With r²SCAN+rVV10, we obtain for PbMgI4 (space group #10) a density of 5.31 g/cc, a formation energy ΔE_cp relative to the most competing phases of 19 meV/atom and an atomization energy per atom of 2.75 eV atom⁻¹. Calculations on the Na5IO6 (010) surface (space group #12) with r²SCAN yield a surface energy σ of 0.6 J/m^2. Calculations on the (11-20) surface of Be4AlSi2C4N (space group P3m1) with r²SCAN yield a surface energy σ of 2.4 J/m^2. With r²SCAN, we obtain for BaSc8As4Se6 (space group P2/m) a shear modulus G of 41 GPa and a tensile modulus of 102 GPa. Calculations on a neutral vacancy on the Br sublattice (V_Br) in Sr4SbTe2Br (space group #139) with r²SCAN+rVV10 yield a change in total supercell magnetisation on introducing a vacancy of 1 μ_B. Calculations on NdYGaAlO6 (space group #2) with r²SCAN yield a formation energy per atom of -3.3 eV atom⁻¹. With GGA-PBEsol, we obtain for TiSeS (space group Pnma) a net spin moment of 0.0 Bohr magnetons per atom. With r²SCAN, we obtain for MnRhPo (space group #216) a shear modulus G of 28 GPa and a tensile modulus of 76 GPa. Calculations on Cu4SiP8 (space group #88) with HSE yield a theoretical bandgap of 2.0 eV. With HSE, we obtain for HgZnSeS (space group #160) a theoretical smallest direct band-gap energy E_g,dir of 1.23 eV. Calculations on spinel CdAl2O4 (space group Fd-3m) with a search for surface states (r²SCAN) yield a theoretical total extent of surface states into the band gap of 1.04 eV, a theoretical extension of filled surface states into the gap from the valence band edge of 1.04 eV and a theoretical extent of unoccupied surface states into the band gap of 0.00 eV. With r²SCAN+rVV10, we obtain for PbSiO3 (space group P2/c) a net spin moment of 0.0 Bohr magnetons per atom. Calculations on the Hf2N (011) surface (space group #58) with r²SCAN yield a surface energy σ of 2.4 J/m^2. With derived from HSE06, and from a hydrogen-like model (on r²SCAN+rVV10's band mass), and from the study of a defect (r²SCAN+rVV10, against HSE06's band edges), we obtain for Ge on Tl's site in Mg2TlSn2As5 (space group P1) an ionized Ge defect formation energy at E_F = E_CBM of -0.63 eV. Calculations on Rb2LiCeF6 (space group #225) with r²SCAN+U yield a formation energy per atom of -3.5 eV atom⁻¹. Calculations on SiC (space group #26) (element: Cu) with r²SCAN yield an average binding energy of interstitial Cu of -4.96 eV and a volume increase of the Cu-filled structure relative to the unfilled host of 1.8 %.